DFT results

| crystal | system | theory | remark | result |
|---|---|---|---|---|
| rearranged form of amorphous Si3N4 with NH2 and NH, after replacing 3.4 NH2 per nm² by F | reaction NH2(surface) + 1/2 F2(g) → F(surface) + 1/2 N2(g) + H2(g), 1.16 nm² cell | HSE06//r2SCAN+rVV10 | not checked against measurements; its edge-sharing tetrahedra may be unusually reactive; one patch of a glass that a learned potential made | average ΔE of reaction over the coverage range from zero to the present coverage -2.70 eV |
| W(110) slab, initially bare, with O surface coverage of 10.6 atoms per square nanometre | reaction 1/2 O2(g) → O(surface), cell area 0.85 nm² | r2SCAN+rVV10 | this method missed its lab check | average ΔE of reaction over the coverage range from zero to the present coverage -4.39 eV; average reaction energy from 7.1 per nm² to this coverage -4.12 eV |
| hydroxylated β-Ga2O3(010), with 5.8 terminal OH and 5.8 bridging OH per nm², after adsorbing 2.9 HCl per nm² | reaction HCl(g) → HCl(surface, split or whole), 1.37 nm² cell | HSE06//r2SCAN+rVV10 | not checked against measurements | average ΔE of reaction over the coverage range from zero to the present coverage -1.12 eV; average reaction energy from 1.5 per nm² to this coverage -1.02 eV |
| fluorinated bixbyite In2O3(111), with 3.4 bridging F per nm², after replacing 3.4 O per nm² by 2 F each | reaction O(surface) + 2 HF(g) → 2 F(surface) + H2O(g), 1.78 nm² cell | r2SCAN+rVV10 | not checked against measurements; a rebuilt layer, which a real surface needn't reach | average ΔE of reaction over the coverage range from zero to the present coverage -1.51 eV; average reaction energy from 2.3 per nm² to this coverage -1.40 eV |